Computed values

[GFN1-xTB (tight binding)] Ga6PAs5 (space group #156): average volume per atom = 23.8 Å3/atom
[r2SCAN] ZnCd2Al2Te6 (space group P1): average volume per atom = 33.1 Å3/atom
[LDA] Pt4W (space group #87): average volume per atom = 14.8 Å3/atom
[TM] NbTaAs2P2 (space group #2): average volume per atom = 16.8 Å3/atom